First-principles data

We ran HSE06 on r2SCAN geometries on an H on metal at an O vacancy holding one H (charge +1) in amorphous multicomponent oxide with In, Ga and Zn cations in a mole ratio of 4:1:1 (remark: such values missed their lab check, which had only other elements; a learned potential made the glass; some sites include a lasting rearrangement of the glass) and found that its size of the quadrupole coupling C_Q of ²H (mean over 21 sites) is 0.044 MHz, its size of the quadrupole coupling C_Q of ²H (lowest of 21 sites) is 0.016 MHz, its size of the quadrupole coupling C_Q of ²H (highest of 21 sites) is 0.080 MHz, its scatter (1σ) of the size of the quadrupole coupling C_Q of ²H (over 21 sites) is 0.018 MHz, its size of the quadrupole coupling C_Q of ²H (mean over the 11 sites where it's bonded to 2 In) is 0.044 MHz and its size of the quadrupole coupling C_Q of ²H (mean over the 3 sites where it's bonded to 1 In and 1 Ga) is 0.061 MHz.